DFT results

We ran r2SCAN meta-GGA on tetragonal Si₇Se₁₂S₂ in I4̄ and found that its net magnetic moment is 0.0 μB per atom.
We ran r2SCAN+U on monoclinic Pb₂Ni₃O₈ in C2/m and found that its net magnetic moment is 0.0 μB per atom.
We ran r2SCAN meta-GGA on RuIr2ZnGa2Ge2 in Pnna and found that its net magnetic moment is 0.0 μB per atom.
When monoclinic PtCuAs in C2/m is calculated with r2SCAN meta-GGA, the net magnetic moment is 0.0 μB per atom.